Crystal  Symmetry  Case  experiment  Method  Remark  Result
rock-salt MgSe  Fm-3m  -3% uniaxial strain along [111]  unstrained MgSe (zinc blende, F-43m): band gap 4.05 eV (300 K)  TASK  -  calculated band gap Eg 3.85 eV
Sc3AlGeO8  Cm  -  -  MACE-MPA-0+D3(BJ) (machine-learned potential)  -  atomic volume 11.3 Å³/atom
Ag2ZnGeSeS3  Cm  -  -  B3LYP  doubtful: it includes the strain energy of another functional's geometry  mixing enthalpy with respect to I-42m Ag2ZnGeS4 and I-42m Ag2ZnGeSe4 4.419 meV/atom
Zn2Mg2S3Te  Cmmm  in the unit cell of Mg2Cd2S3Te  -  hybrid DFT (HSE06)  -  lowest zone-centre optic mode frequency (negative when imaginary) -141.7 cm⁻¹
PdLaSi  I41md  uniaxially strained by +2.25% along [110]  -  hybrid DFT (HSE06)  -  atomic volume 22.5 Å³/atom
SnGaKS4  I-4  ε_biax = +1.5% in the (001) plane, all other strains zero  -  PET-MAD-S 1.6 (machine-learned potential)  -  elastic strain energy 2.302 meV/atom; half-trace of the in-plane stress tensor (compression negative) 0.844 GPa
Ga3BN2P2  P-4m2  -  -  DFT (PBEsol)  -  elastic stiffness constant C33 226.7 GPa; elastic stiffness constant C44 119.5 GPa; ν (Hill average) 0.238; hardness (Vickers, empirical estimate) 13.96 GPa; polycrystalline P-wave velocity 7.465 km/s; transverse elastic wave velocity in the polycrystal 4.378 km/s
Zn4PbSeTe4  R3m  -  -  hybrid DFT (HSE06)  -  calculated band gap Eg 1.05 eV
Ge4S2SeTe  Cm  -  -  DFT (LDA)  doubtful: the gap is so narrow that the bands may be crossed or inverted  calculated lowest direct band-gap energy E_dir 0.137 eV
CdNaCsS2  I-4m2  -  -  PBEsol on HSE06 bands + SOC  -  electron mobility (directional average, 300 K) 75.61 cm² V⁻¹ s⁻¹; electron mobility perpendicular to the c axis at 300 K 78.16 cm² V⁻¹ s⁻¹; μe along c at 300 K 70.52 cm² V⁻¹ s⁻¹
PtNi  R-3m  (10-10) biaxial strain, ε = +2.25%  -  DFT (r2SCAN)  -  lowest zone-centre optic mode frequency (negative when imaginary) 120.4 cm⁻¹
CuNb4  C2/m  -  -  DFT (PBEsol)  without LO-TO splitting  highest optical phonon frequency at Γ 212 cm⁻¹
La2RuPd  Amm2  -  -  DFT (PBEsol)  -  K0 75 GPa
Re2FeAl  Pmmm  -  -  mTASK  -  density of states N(E) averaged over approximately EF ± 0.4 eV 0.593 states/eV per atom; spin polarization ratio near the Fermi energy -23.76 %; largest atomic spin magnetic moment 2.797 μB
BeMgSe2  Cm  -  -  DFT (r2SCAN)  -  hole effective mass mh* harmonically averaged over directions 0.518 m_e
ZrHf3  Pm-3m  -  -  DFT (PBEsol)  without LO-TO splitting  highest optical phonon frequency at Γ 153 cm⁻¹